Crystal; Symmetry; System; Method; Remark; Result
orthorhombic Zn₄YBa; Immm, orthorhombic; -; DFT-HSE06; doubtful: it relaxed to a cell whose proportions differ from the given one's by over 8%; minimum optical phonon frequency ω_min at the Γ point (imaginary modes negative) -55.03 cm-1
monoclinic HAlSe₂; Cm, monoclinic; -; DFT-HSE06; -; calculated bandgap energy 2.99 eV
hexagonal VMoB₄; P6/mmm, hexagonal; -; DFT-HSE06; -; calculated bandgap energy 0.00 eV
tetragonal Cu₂ZrNb; P4mm, tetragonal; -; DFT-HSE06; -; E_form 0.03 eV per atom
tetragonal Hg₃La₂Sr; P4/mmm, tetragonal; -; r2SCAN+SOC; -; average volume per atom 29.9 Å3/atom
tetragonal MoKLiO₄; I4̄, tetragonal; at the lattice parameters of LiAgMoO₄; DD-r2SCANH; -; calculated bandgap energy 8.25 eV
monoclinic ScSbO₄; P2₁/c, monoclinic; -; DFT-PBEsol; without LO-TO splitting; highest phonon wavenumber at q = 0 (without LO–TO splitting) 745 cm-1
trigonal Pb₄Sn₅Si₃; P3m1, trigonal; at the lattice parameters of Sn₅Ge₄Si₃; DFT-r2SCAN; -; "average nearest-neighbour interatomic distance 2.552 Å; average of the 4 shortest interatomic distances from the Pb site 2.636 Å"